amorphous ZrO2, Y on Zr's site, mean over sites
functional: HSE06
remark: this method failed its lab check; a learned potential made the glass; the carrier often lies away from the defect
transition level above valence band (0/-1): 0.97 eV
transition level below conduction band (0/-1): 4.24 eV